First-principles data

r2SCAN+rVV10 run on Cs2YbI4(116) surface (space group I4/mmm) (remark: may be polar) finished: surface energy = 0.32 J/m²
r2SCAN run on C15 NaPt2(111) surface (space group Fd-3m), alternative termination finished: surface energy = 1.29 J/m²